Calculated properties

Co<sub>2</sub>HfSi<sub>2</sub> (1 0 0) in I4/mmm (3.7 Å thick film) was studied in DFT (r2SCAN), where its work function φ equals 4.73 eV.